{"formula": "unmodified tantalum (110)", "case": "ordered monolayer of the carboxylic acid C12H24O3 (R-COOH → RCOO* + ½ H2, R = 11-hydroxyundecyl), packing density 5.21 molecules/nm², 2 per supercell", "xc": "BEEF-vdW on rev-vdW-DF2 geometries", "remark": "this kind of calculation missed its lab check; such changes were mostly too negative; a carboxylate has bent over, and binds through its carbon too", "ΔWF upon coating [eV]": -0.63}